{"compound": "α-GaN", "system": "Fe_Ga-Li_i, charge 0, spin 2, about Cs symmetry, nucleus: Ga with 4 N at 1.92 to 1.95 Å, 3.01 Å from the atom with the most spin", "method": "r2SCAN on HSE06 geometries", "remark": "the isotropic part lacks core polarization; in a test radical the isotropic part was over 25% off the all-electron value", "isotropic ⁶⁹Ga hyperfine coupling a [MHz]": 9.63, "axial ⁶⁹Ga hyperfine coupling b (A∥ = a + 2b) [MHz]": 0.81}
{"compound": "ZB GaAs", "system": "As_Ga-O_As, charge 0, spin 1/2, about C3v symmetry, nucleus: Ga with 1 O at 1.98 Å and 3 As at 2.45 to 2.51 Å, 3.82 Å from the atom with the most spin, mean of 3 alike", "method": "DD-PBE0 on HSE06 geometries", "remark": "this charge is never the stable one; the cell is far too small for this state; the isotropic part lacks core polarization", "isotropic ⁶⁹Ga hyperfine coupling a [MHz]": 397, "axial ⁶⁹Ga hyperfine coupling b (A∥ = a + 2b) [MHz]": 5.81}
{"compound": "β-Ga2O3", "space_group": "C2/m", "system": "C_O-Zn_Ga, charge 0, spin 1/2, on the Ga site with 4 O at a mean 1.84 Å and the O site with 3 Ga at a mean 1.87 Å, about C1 symmetry, nucleus: Ga with 4 O at 1.81 to 2.00 Å, 2.85 Å from the atom with the most spin", "method": "PBEsol on HSE06 geometries", "remark": "the isotropic part lacks core polarization", "isotropic ⁶⁹Ga hyperfine coupling a [MHz]": 25.2, "axial ⁶⁹Ga hyperfine coupling b (A∥ = a + 2b) [MHz]": 1.70}
{"compound": "ZnGaInO4", "space_group": "P2/m", "system": "Li_Zn-Zn_Ga, Ga and Zn ordered in rows, charge -1, spin 1/2, about C1 symmetry, nucleus: Ga with 4 O at 1.83 to 1.88 Å, 2.65 Å from the atom with the most spin", "method": "DD-PBE0 on HSE06 geometries", "remark": "the isotropic part lacks core polarization", "isotropic ⁶⁹Ga hyperfine coupling a [MHz]": -38.6, "axial ⁶⁹Ga hyperfine coupling b (A∥ = a + 2b) [MHz]": 0.29}
{"compound": "alpha-Al2O3", "space_group": "R-3c", "system": "Ga_Al-V_O, charge -1, spin 1/2, about C1 symmetry, nucleus: Ga with 3 O at 1.99 to 2.21 Å, part of the defect and with the most spin", "method": "DD-PBE0 on HSE06 geometries", "remark": "the isotropic part lacks core polarization", "isotropic ⁶⁹Ga hyperfine coupling a [MHz]": 589, "axial ⁶⁹Ga hyperfine coupling b (A∥ = a + 2b) [MHz]": 116}
{"compound": "diamond cubic Si", "system": "Ga_Si-S_Si, charge 0, spin 1/2, about C3v symmetry, nucleus: Ga with 3 Si at 2.38 Å and 1 S at 2.59 Å, part of the defect, 4.0 Å from the atom with the most spin", "method": "PBEsol on HSE06 geometries", "remark": "probably depends on the cell's size; the isotropic part lacks core polarization", "isotropic ⁶⁹Ga hyperfine coupling a [MHz]": 7.97, "axial ⁶⁹Ga hyperfine coupling b (A∥ = a + 2b) [MHz]": 5.29}
{"compound": "zinc-blende GaP", "space_group": "F-43m", "system": "Si_Ga-V_P, charge +1, spin 1/2, about Cs symmetry, nucleus: Ga with 4 P at 2.35 to 2.39 Å, 3.91 Å from the atom with the most spin, mean of 2 alike", "method": "PBEsol on HSE06 geometries", "remark": "this charge is never the stable one; the isotropic part lacks core polarization", "isotropic ⁶⁹Ga hyperfine coupling a [MHz]": 89.9, "axial ⁶⁹Ga hyperfine coupling b (A∥ = a + 2b) [MHz]": 6.73}